Computed values

Q: What does rev-vdW-DF2 give for an antiparallel bilayer of MgCl2 on GaS in AbbA CbA stacking (sites lettered from the bottom, anions in capitals, strained to a common lattice) (remark: not checked against measurements)?
A: The relative energy ΔE referenced to AbbA BaC stacking is -0.55 meV per unit cell, the distance from the top atomic plane of the lower layer to the bottom atomic plane of the upper layer is 3.125 Å, the electrostatic potential difference (vacuum above minus vacuum below) is 114.9 mV, the wavenumber of the rigid-layer shear mode is 18.3 cm^-1 and the rigid-layer breathing mode frequency is 36.7 cm^-1.